Computed values

Crystal	Case	Theory	Remark	Infrared intensity gained (per cell, as that of one line of the same height) [km/mol]
(101) surface of α-cristobalite SiO2 with 4.9 Q³ silanols/nm²	gain peak (mostly the bend of OH bonded to Si and Sn) in the infrared difference spectrum (after less before, reacting groups only, field normal to the surface, 20 cm-1 line width) of the step Sn-O-H* + HfCl4 → Sn-O-HfCl3* + HCl (earlier: SnCl4 binds at O-H and loses Cl as HCl, then H2O replaces the grafted group's Cl with OH, releasing HCl (three times)), 1.6 nm² cell	r2SCAN+rVV10	not checked against measurements; the product may have lower forms	100